DFT results

With DFT-HSE06, we obtain for MgBeC (P63/mmc) a calculated E_gap of 1.21 eV.
Calculations on LaVO4 (lanthanum vanadate) (P21/c) with DFT-r2SCAN yield a mass density of 5.04 g cm⁻³, a decomposition energy (negative if stable) of 10 meV per atom and a cohesive energy per atom of 6.60 eV atom⁻¹.
With r²SCAN+D4, we obtain for Ni3CrMo2O12 (P-1) a volume of 12.0 Å^3/atom.
Calculations on MgMnSiO4 (magnesium manganese silicate) (Pnma) (element: Mn) with PBEsol+U+V yield an average linear-response Hubbard U of 6.29 eV, a mean linear-response V (metal–ligand) of 0.78 eV and a d character of the VBM (PBEsol+U+V) of 29 %.
Calculations on LiTiTa3N5 (C2/m) with DFT-r2SCAN yield a mass density of 11.09 g cm⁻³, a cohesive energy per atom of 6.85 eV atom⁻¹ and an electronic DOS g(E_F) of 0.073 per eV per atom.
With r²SCANh, we obtain for Y8AuIn7O24 (P-1) a volume of 13.0 Å^3/atom.
Calculations on ZnAu2O4 (Fddd) with DFT-r2SCAN yield a mass density of 9.08 g cm⁻³ and a cohesive energy per atom of 3.31 eV atom⁻¹.
Calculations on CsK2Sc9Te12 (C2/m) with r²SCAN+rVV10 yield a volume of 29.0 Å^3/atom.
Calculations on a (0001) slab of NiBe7Zn4 (R-3m) with RPBE yield a DFT (RPBE) adsorption energy for Cl* of -1.71 eV, an adsorption energy of OH calculated with the RPBE functional of -1.82 eV and a ΔE(*Cl) − ΔE(*OH) (GGA-RPBE) of 0.11 eV.
With DFT-r2SCAN, we obtain for TlW2O6 (Cmmm) a B_0 of 110 GPa.
With DFT-r2SCAN, we obtain for a (110) slab of Sc2CoGa (P4/mmm) (remark: on (110), next to Co and Sc) an energy of dissociatively adsorbed CH4 with adjacent fragments, using the r²SCAN functional of -1.50 eV.
With DFT-r2SCAN, we obtain for a (1-10) slab of Lu3As5O12 (P1) a specific surface energy of 0.67 J m-2.
Calculations on Ca6Sb2Te3 (C2/m) with DFT-HSE06 yield a calculated lowest direct bandgap of 1.48 eV and a calculated energy gap including spin-orbit interaction of 1.14 eV.
Calculations on BiCuRuS4 (P21) with the study of doping limits (r²SCAN, against HSE06's band edges) yield an E_F − E_V at the p-type doping limit of 0.08 eV.
With DFT-HSE06, we obtain for NaTeOF5 (P-1) a calculated E_gap of 4.34 eV.
Calculations on BaSc8Zr31 (P-6m2) with DFT-r2SCAN yield a volume of 24.0 Å^3/atom.
With r²SCAN+U+rVV10, we obtain for a (011) slab of CuTcO4 (Cmcm) a specific surface energy of 0.41 J m-2.
Calculations on Be2Si2AsP3 (C2) with DFT-r2SCAN yield a formation energy from the elements of -0.41 eV atom⁻¹.
With DFT-PBEsol, we obtain for YTiNb26V26C54 (P-3m1) a mass density of 6.97 g cm⁻³, a decomposition energy (negative if stable) of 97 meV per atom and an electronic DOS g(E_F) of 0.46 per eV per atom.
Calculations on LuInS2 (R-3m) with r²SCAN+rVV10 yield a B_0 of 51 GPa.
With r²SCAN+U, we obtain for Mo17O24 (R-3) a mass density of 6.84 g cm⁻³ and a decomposition energy (negative if stable) of 154 meV per atom.
Calculations on Ca4SnSe2S3 (P4/nmm) with DFT-r2SCAN yield a mass density of 3.59 g cm⁻³, a decomposition energy (negative if stable) of 31 meV per atom and a cohesive energy per atom of 4.55 eV atom⁻¹.
With HSE06+D3, we obtain for Mg7Ga8GeSe12S8 (P3m1) a calculated E_gap of 0.91 eV.
With DFT-r2SCAN, we obtain for Sc2TiO5 (Cmcm) (non-spin-polarized) a formation energy from the elements of -3.66 eV atom⁻¹.